otherwise H-terminated Si(110), band of the symmetric B-H stretch of BH2 bonded to two Ge (one mode per cell) at the reacting site after the step B2H6(g) → BH3* + BH3(g) (at two bonded surface atoms (bare Ge and bare Ge)), 1.3 nm² cell | GGA-PBEsol (remark: the product may have lower forms) | mean length of the stretching bonds: 1.206 Å